Computed values

With an optimally tuned hybrid (PBE-based, with a spin-orbit correction), we obtain for Ca6Ge2Se3S5 in R3m a computed excess of the least direct gap over the band gap, by the optimally tuned hybrid of 0.00 eV.